Simulation summary

Q: What does PBEsol give for Ga2 Mo2 Ti1 in P4/mbm, #127?
A: The average volume per atom is 15.1 A^3/atom.

Q: What does r2SCAN+rVV10 give for Cd1 Cl4 S2 Sn2 Zn1 in C2/m, #12?
A: The average volume per atom is 23.5 A^3/atom.